wurtzite zinc monoxide, Li_Zn-V_Zn, charge -1, spin 1, about C1 symmetry, nucleus: O with 3 Zn at 2.00 to 2.02 Å, 3.68 Å from the atom with the most spin | PBEsol on HSE06 geometries | isotropic ¹⁷O hyperfine constant A_iso -8.54 MHz | ¹⁷O anisotropic hfi parameter (A∥ − a)/2 -27.9 MHz | ¹⁷O quadrupolar coupling constant CQ -2.76 MHz | Voronoi spin population of the atom 0.402 electrons
H-passivated 4H-SiC(000-1), one H on each outermost C, after 3.1 HF per nm² have been taken up, reaction HF(g) → HF(surface, split or whole), A = 0.98 nm² per surface cell | (RPA+rSE)@PBEsol//r2SCAN+rVV10 (remark: r2SCAN+rVV10 missed its lab check on metals; a rebuilt layer, which a real surface needn't reach; on the hexagonally stacked one of this polytype's two terraces) | mean ΔE_rxn from zero up to this coverage -1.34 eV
reaction C6H6* → cyclo[CCHCHCHCHCH]* + H* on Si-terminated Mo5Si3(110) | r2SCAN+rVV10//rev-vdW-DF2 (remark: the same calculation in rev-vdW-DF2 missed its lab check) | ETS − EIS, with the adsorbed reactant as initial state 0.77 eV | Ea,app (from the gas-phase reactant) 0.15 eV
Cu(CH3NC(CH2)NCH3) adsorbed on Al/Cu-terminated θ-CuAl2(101) | rev-vdW-DF2 (remark: this method missed its lab check) | formation energy (reference phases: Cu(s), CH4(g), NH3(g), H2(g)) 3.65 eV